Crystal, System, Functional, Remark, +2/+1 trap level above the valence band edge of 4H-SiC [eV], +1/0 trap level above the valence band edge of 4H-SiC [eV]
interstitial C near the interface of SiO2 on the polar faces of 4H-SiC (model 3), "3.6 Å into the 4H-SiC from interface 2, the C face, (000-1), of 4H-SiC against SiO2, bonded to 1 C + 3 Si at charge +2, bonded to 1 C + 3 Si at charge -2", TASK, one site in one model; the same calculation in HSE06 missed its lab check, 0.60, 1.25